yttrium rhodium bismuth antimonide Y32RhBi15Sb16 [No. 221], (100) slab / r2SCAN (remark: on the Y8RhBi6Sb side of (100), next to Rh and Y, at a higher saddle than the lowest, with the bond at 1.22 Å) / r2SCAN saddle-point energy for N2 dissociation 0.02 eV